DFT results

B3LYP-D4/C-PCM gives the third TS of the aqueous In(OH)2(H2O)-AsH2 + HF reaction (In-As bond-breaking pathway, cluster model of InAs) (2 further explicit waters, etchant at 1 mol/L, a path on which the metal first binds the new group; at this point: In-As breaks) an In–As(leaving group) distance of 3.649 Å and a modulus of the imaginary frequency ω_i of 40 cm⁻¹.